orthorhombic Ag7Au [Pmm2], neutral missing Au atom, 32-atom cell / DFT-PBE / density of states N(E) averaged over approximately EF ± 0.4 eV: 0.264 states/eV per atom
monoclinic Cu5Ni [C2/m] / DFT (r2SCAN) / density of states N(E) averaged over approximately EF ± 0.2 eV: 0.393 states/eV per atom